First-principles data

quartz (silica) in P3_221, carbon-carbon pair (C_O–C_Si), charge +1, spin 1/2, about C1 symmetry, nucleus: O with 1 C at 1.33 Å and 1 Si at 1.67 Å, 1.33 Å from the atom with the most spin; r2SCAN on HSE06 geometries; quadrupole coupling eQVzz/h of ¹⁷O: -9.49 MHz; net spin on the atom (in its Voronoi cell): 0.153 electrons
non-crystalline HfO2 with 6.7 surface OH groups per square nanometer, reaction OH* + benzotriazole → C6H4N3* + H2O, 1.19 nm² cell; r2SCAN+rVV10 (remark: one patch of a glass that a learned potential made; other bonds change too); Bader charge of the reacting O atom at the transition state: -1.31 e; Bader charge of the reacting H atom at the transition state: 0.63 e
superlattice built from repeated rutile TiO2/HfO2 (001) bilayers, 5 and 1 cation planes in turn, stress-free, space group C2/m, the ideal rutile cell's axes a ≤ b; r2SCAN+rVV10 (remark: not checked against measurements; the rutile cell can't hold a distortion that may lower it); lattice constant a: 4.628 Å; lattice constant b: 4.628 Å; lattice constant c: 3.000 Å; volume per formula unit: 32.12 Å³; largest deviation of a cell angle from 90°: 0.5 degrees
alpha-beryllium oxide, indium dopant on a beryllium site, charge -1; HSE06 (partly with r2SCAN force constants) + T-matrix (remark: not checked against measurements; the defect's scattering is probably a little low; a weak resonance can come from the cell's size; from a small supercell, whose images affect the defect strongly); resonant phonon-scattering frequency: 3.2 THz
amorphous InGaZnO4 cooled from the melt at 270 K/ps, Ga atom (bonded to 4 O; 3.58 Å from the defect) at an O vacancy holding one H (charge -1; as H on metal; the missing O was bonded to 2 In and 1 Ga; nearest metals Ga at 1.6 Å, In at 2.1 Å, In at 2.7 Å, Ga at 3.5 Å and Ga at 3.6 Å); r²SCAN (remark: not checked against measurements; a learned potential made the glass; it may ionize in a larger cell; metals trap two of the electrons, and in HSE06 such forms are almost never as stable as charge +1; without the cell's charged background, about 0.2 eV higher per unit of positive charge; with the core hole its sign may differ); initial-state Ga 1s binding-energy shift (relative to its element's mean in the defect-free film): 0.07 eV; initial-state Ga 1s binding-energy shift (relative to the same atom without the defect): -0.18 eV
clean W(110), reaction MoCl5 → MoCl4* + Cl* at a full inhibitor layer of butyltrihydroxysilane (bound by Si(nBu)(OH)3 → SiC4H11O3* + ½ H2; 5.4 per nm²), 1.48 nm² cell, gas at 10 Pa; transition-state theory on optB88-vdW//r2SCAN+rVV10 (remark: not checked against measurements; each molecule is taken to wait as the bound ion; from a constrained structure, not a true saddle; the adsorbed precursor is ionized, so this holds only at about one per cell; the inhibitors move aside, over an unknown barrier; with estimated vibrations); log10 of the rate constant of the reaction from the adsorbed state in s⁻¹ (400 °C): -32.3
orthorhombic Rh2Si in Pnma, paired Rh and Si vacancies; r²SCAN (remark: not checked against measurements; a lower path may exist); migration volume (along a): -0.6 Å³; Vineyard attempt frequency (along a): 85 THz; magnitude of the saddle's imaginary frequency (along a): 3.4 THz
diamond cubic Si in Fd-3m, Pt on Si's site next to interstitial Na, net spin 1 μB at charge +2 and 0 μB at charge +1; r²SCAN (remark: the spin is unsure; the pair isn't bound at some charges; one charge would lose its carrier to a band; such energies were too low in their lab check); vertical emission energy if radiative (electron capture at charge +2): 0.75 eV
rhombohedral lanthanum aluminate, platinum dopant on an aluminum site; HSE (remark: this charge state isn't settled); distance from the Pt atom to its nearest neighbour, O (charge +2): 1.92 Å; displacement of the Pt atom from the lattice site (charge +2): 0.00 Å; distance from the Pt atom to its nearest neighbour, O (charge +1): 1.97 Å; displacement of the Pt atom from the lattice site (charge +1): 0.00 Å; distance from the Pt atom to its nearest neighbour, O (charge 0): 2.00 Å; displacement of the Pt atom from the lattice site (charge 0): 0.00 Å
the gas-phase dissociation acnac⁻ → CH3CCHC(O)CH3⁻ + NMe, parent molecule: the neutral radical of the 4-methylamino-3-penten-2-onato ligand; ωB97M-V//ωB97X-D3(BJ) (remark: not checked against measurements); dissociation energy at 0 K: 4.85 eV
amorphous In-Ga-Zn oxide (In:Ga:Zn = 3:2:1), O atom (neighbours Ga at 1.82 Å (which has 4 O), In at 2.08 Å (6 O), In at 2.14 Å (6 O)), defect-free, quenched sample 1; r²SCAN (remark: not checked against measurements; a learned potential made the glass); initial-state O 1s binding-energy shift (relative to its element's mean in the defect-free film): -0.28 eV
the gas-phase reaction Ga(vinyl)3 → GaH(vinyl)2 + C2H2; r2SCAN-D4//PBE0-D3(BJ) (remark: not checked against measurements); reaction enthalpy at 298 K: 178.3 kJ/mol
face-centered cubic platinum, V_Pt-mediated W_Pt diffusion, path: the lowest for long-range travel; RPBE; migration barrier: 2.69 eV
amorphous In-Ga-Zn oxide (In:Ga:Zn = 2:1:2), Ga atom (neighbours O at 1.84, 1.87 and 1.88 Å; nearest metal In at 3.03 Å; 1.68 Å from the defect) with the most spin in its sphere at an O vacancy (charge +1; the missing O was bonded to 2 Ga and 1 Zn; nearest metals Ga at 1.7 Å, Zn at 2.0 Å, Ga at 2.3 Å, Zn at 3.0 Å and In at 3.1 Å); r²SCAN (remark: not checked against measurements; a learned potential made the glass; it may ionize in a larger cell; this method's Ga and In couplings were 30 to 70% too small in two measured radicals; the isotropic part lacks core polarization; this form is never the stable one in HSE06); isotropic ⁶⁹Ga hyperfine coupling: 2049 MHz; principal ⁶⁹Ga hyperfine value (smallest in size): 1987 MHz; principal ⁶⁹Ga hyperfine value (middle in size): 1990 MHz; principal ⁶⁹Ga hyperfine value (largest in size): 2170 MHz
the reaction H2* → 2 H* on Rh(111) precovered with 7.9 O per nm², 1.01 nm² cell; RPBE//rev-vdW-DF2 (remark: not checked against measurements; the search may have missed a lower arrangement of the layer); reaction energy (each species adsorbed separately): -0.08 eV
clean Mo(110), bis(ethylbenzene)molybdenum adsorbed on a full inhibitor layer of aniline (bound by aniline → C6H6N* + ½ H2; 2.6 per nm²), less one molecule per cell,, 1.54 nm² cell, gas at 10 Pa; transition-state theory on r2SCAN+rVV10 (remark: not checked against measurements; a structure isn't fully relaxed; with estimated vibrations); log10 of the equilibrium fractional coverage by the intact molecule, ignoring reactions (250 °C): 0.0
4H-silicon carbide in P6_3mc, nitrogen-phosphorus pair (N_C–P_Si), in its lowest form at each charge; DD-r2SCAN (remark: not checked against measurements); relaxation volume (charge 0): 0.3 Å³; slope of the formation energy with tensile biaxial strain in the (001) plane (charge 0): -57 meV/%; slope of the formation energy with tensile strain under uniaxial stress along [100] (charge 0, minimum over orientations): -62 meV/%; slope of the formation energy with tensile strain under uniaxial stress along [100] (charge 0, maximum over orientations): 56 meV/%
a-InGaZnO (In:Ga:Zn = 4:1:1), O atom (bonded to 3 In and 1 Zn; 3.13 Å from the defect) at interstitial H (charge -1; as a hydroxyl; nearest metals In at 2.3 Å, Zn at 2.4 Å, In at 2.6 Å, In at 2.7 Å and In at 3.4 Å); LAK on r2SCAN geometries (remark: such values missed their lab check; a learned potential made the glass; it may ionize in a larger cell; metals trap two of the electrons, and in HSE06 such forms are almost never as stable as charge +1; includes a lasting rearrangement of the glass); quadrupole coupling C_Q of ¹⁷O: 3.23 MHz
gaseous As(NMe2)⁺, doublet, cation of: (dimethylamido)arsenic; ωB97X-D3(BJ); Hirshfeld charge on the As atom: 0.62 e; Hirshfeld charge on the dimethylamido ligand: 0.38 e; Hirshfeld spin population on the As atom: 0.96; Hirshfeld spin population on the dimethylamido ligand: 0.04
F-terminated m-ZrO2(-111) (18.0 F nm⁻²), ligand transfer F* + SiHCl(CH3)2 → Cl* + SiHF(CH3)2, which hands Cl to a top Zr atom (originally bonded to 5 F and 3 O), 1.33 nm² cell; ωB97M-V//r2SCAN+rVV10 (remark: r2SCAN+rVV10 missed its lab check on barriers; a lower path may exist; includes a rearrangement after desorption; the starting site has a lower form; the surface is metastable, as it has a lower form); overall barrier (largest rise from any state to a later one, desorption included): 1.58 eV
gaseous TiCpCl3, 10 Pa in 100 Pa of N2; unimolecular rate theory on ωB97M(2)//PBE0-D3(BJ) (remark: the same calculation in ωB97M-V missed its lab check on main-group rates); log10 of an upper bound on the total one-step unimolecular decomposition rate in s⁻¹ (100 °C): -26.8; log10 of an upper bound on the total one-step unimolecular decomposition rate in s⁻¹ (200 °C): -17.0; log10 of an upper bound on the total one-step unimolecular decomposition rate in s⁻¹ (300 °C): -10.7; log10 of an upper bound on the total one-step unimolecular decomposition rate in s⁻¹ (400 °C): -6.3; temperature at which an upper bound on the total one-step unimolecular decomposition rate reaches 0.01 s⁻¹: 540 °C
tetragonal HfO2 (P42/nmc) with Zr on 75% of cation sites in a layer-by-layer filling of adjacent cation planes normal to the polar phase's c axis, stress-free, Zr24Hf8O64 cell; HSE; theoretical band gap (counting any defect levels): 5.85 eV
atomic F adsorbed on Ru(0001) precovered with 23.6 B per nm², 1.02 nm² cell; rev-vdW-DF2 (remark: this method missed its lab check on clean surfaces; the surface itself rearranges; the layer rearranges into a lower form than its reference; the search may have missed a lower arrangement of the layer); adsorption energy (negative if bound): -5.10 eV; change in adsorption energy from the clean surface (positive if weaker): -0.82 eV
tetragonal BeAu2 in I4/mmm, r2SCAN structure; HSE; product ρλ of resistivity and mean free path (constant mean free path, along a): 8.60 ×10⁻¹⁶ Ω m²; product ρλ of resistivity and mean free path (constant mean free path, along c): 8.66 ×10⁻¹⁶ Ω m²; product ρλ of resistivity and mean free path (constant mean free path, from the conductivity's mean over directions): 8.62 ×10⁻¹⁶ Ω m²